DFT results

linear response in r²SCAN predicts that Ti₃Nb₂CN₄ (R3̄m) has an electron-phonon coupling λ of 1.07.